Simulation summary

Compound & Theory & Remark & Amorphous limit of thermal conductivity (Cahill–Pohl) at 300 K [W/(m K)] & High-temperature limit of the Cahill-Pohl minimum thermal conductivity [W/(m K)] & Compressional wave velocity [km s⁻¹] & Transverse sound velocity v$_{t}$ [km s⁻¹] \\
\hline
silicon zirconium oxynitride glass (Si0.81Zr0.19O0.528N0.981) & r2SCAN+rVV10 & a learned potential made the glass & 1.3 & 1.7 & 7.90 & 4.38 \\
amorphous ZnO–Ga$_{2}$O$_{3}$–SiO$_{2}$–In$_{2}$O$_{3}$ (71.3 mol% ZnO, 9.8 mol% Ga$_{2}$O$_{3}$, 13.8 mol% SiO$_{2}$, 5.2 mol% In$_{2}$O$_{3}$) & r2SCAN+rVV10 & a learned potential made the glass & 0.97 & 1.1 & 5.20 & 2.58 \\
amorphous As$_{12}$Sb$_{19}$Te$_{38}$Se$_{31}$ (at.%) & r2SCAN+rVV10 & a learned potential made the glass; its conductivities tend to be high & 0.24 & 0.24 & 2.16 & 1.14 \\
amorphous Hf$_{0.6}$Al$_{0.25}$Sc$_{0.15}$O$_{0.72}$N$_{0.72}$ & r2SCAN+rVV10 & a learned potential made the glass & 0.99 & 1.1 & 5.29 & 2.78 \\
amorphous Hf$_{0.53}$Y$_{0.47}$O$_{1.24}$N$_{0.35}$ & r2SCAN+rVV10 & a learned potential made the glass & 0.88 & 0.98 & 4.97 & 2.55 \\
amorphous Al$_{2}$O$_{3}$–MgO–HfO$_{2}$ (53.8 mol% Al$_{2}$O$_{3}$, 36.9 mol% MgO, 9.2 mol% HfO$_{2}$) & r2SCAN+rVV10 & a learned potential made the glass & 1.3 & 1.7 & 7.04 & 3.85 \\
amorphous Zn74Si26 oxide & r2SCAN+rVV10 & a learned potential made the glass & 0.97 & 1.1 & 5.19 & 2.65 \\
amorphous Ge$_{35}$As$_{17}$Te$_{48}$ (at.%) & r2SCAN+rVV10 & a learned potential made the glass; its conductivities tend to be high & 0.29 & 0.29 & 2.46 & 1.37 \\
amorphous Ge16Se54S30 & r2SCAN+rVV10 & a learned potential made the glass; its conductivities tend to be high & 0.24 & 0.25 & 2.07 & 1.12 \\
amorphous Al$_{2}$O$_{3}$–SiO$_{2}$–HfO$_{2}$ (30.7 mol% Al$_{2}$O$_{3}$, 43.1 mol% SiO$_{2}$, 26.1 mol% HfO$_{2}$) & r2SCAN+rVV10 & a learned potential made the glass & 1.1 & 1.3 & 5.68 & 3.20 \\
amorphous Zn50In40Sn10 oxide & r2SCAN+rVV10 & a learned potential made the glass & 0.89 & 0.99 & 4.83 & 2.43 \\
amorphous O$_{66.67}$Hf$_{16.67}$Si$_{16.67}$ & r2SCAN+rVV10 & a learned potential made the glass & 0.85 & 0.93 & 4.54 & 2.54 \\
amorphous SiO$_{2}$–K$_{2}$O–P$_{2}$O$_{5}$ (71 mol% SiO$_{2}$, 19.4 mol% K$_{2}$O, 9.7 mol% P$_{2}$O$_{5}$) & r2SCAN+rVV10 & a learned potential made the glass & 0.79 & 0.85 & 4.43 & 2.55 \\
amorphous HfO$_{2}$–La$_{2}$O$_{3}$–TiO$_{2}$ (66.3 mol% HfO$_{2}$, 12.4 mol% La$_{2}$O$_{3}$, 21.3 mol% TiO$_{2}$) & r2SCAN+rVV10 & a learned potential made the glass & 0.87 & 0.96 & 4.77 & 2.42 \\
amorphous Al$_{2}$O$_{3}$–PbO–SiO$_{2}$ (48.1 mol% Al$_{2}$O$_{3}$, 37 mol% PbO, 14.8 mol% SiO$_{2}$) & r2SCAN+rVV10 & a learned potential made the glass & 0.86 & 0.95 & 4.71 & 2.55 \\
amorphous Si$_{0.72}$Ca$_{0.17}$Y$_{0.11}$O$_{1.02}$N$_{0.5}$ & r2SCAN+rVV10 & a learned potential made the glass & 1.2 & 1.4 & 6.62 & 3.74 \\
amorphous ZnO–SnO$_{2}$–SiO$_{2}$ (53 mol% ZnO, 30 mol% SnO$_{2}$, 17 mol% SiO$_{2}$) & r2SCAN+rVV10 & a learned potential made the glass & 0.99 & 1.1 & 5.18 & 2.71 \\
amorphous In$_{2}$O$_{3}$–ZnO–Al$_{2}$O$_{3}$ (43.8 mol% In$_{2}$O$_{3}$, 43.8 mol% ZnO, 12.5 mol% Al$_{2}$O$_{3}$) & r2SCAN+rVV10 & a learned potential made the glass & 0.93 & 1.0 & 5.12 & 2.54 \\
amorphous Bi$_{2}$O$_{3}$–GeO$_{2}$–TeO$_{2}$ (28.2 mol% Bi$_{2}$O$_{3}$, 6.4 mol% GeO$_{2}$, 65.4 mol% TeO$_{2}$) & r2SCAN+rVV10 & a learned potential made the glass & 0.49 & 0.51 & 2.84 & 1.55 \\
amorphous HfO$_{2}$–Ta$_{2}$O$_{5}$ (76.5 mol% HfO$_{2}$, 23.5 mol% Ta$_{2}$O$_{5}$) & r2SCAN+rVV10 & a learned potential made the glass & 0.88 & 0.96 & 4.56 & 2.40 \\
amorphous Ge$_{22}$Sb$_{9}$Te$_{45}$Se$_{24}$ (at.%) & r2SCAN+rVV10 & a learned potential made the glass; its conductivities tend to be high & 0.25 & 0.26 & 2.28 & 1.24 \\
amorphous Al$_{2}$O$_{3}$–Y$_{2}$O$_{3}$–K$_{2}$O (77 mol% Al$_{2}$O$_{3}$, 12 mol% Y$_{2}$O$_{3}$, 11 mol% K$_{2}$O) & r2SCAN+rVV10 & a learned potential made the glass & 1.2 & 1.5 & 6.92 & 3.83 \\
amorphous HfO$_{2}$–Al$_{2}$O$_{3}$–ZrO$_{2}$ (78.7 mol% HfO$_{2}$, 12.4 mol% Al$_{2}$O$_{3}$, 9 mol% ZrO$_{2}$) & r2SCAN+rVV10 & a learned potential made the glass & 0.98 & 1.1 & 5.08 & 2.66 \\
amorphous ZrO$_{2}$–Ta$_{2}$O$_{5}$ (86.4 mol% ZrO$_{2}$, 13.6 mol% Ta$_{2}$O$_{5}$) & r2SCAN+rVV10 & a learned potential made the glass & 0.98 & 1.1 & 5.27 & 2.74 \\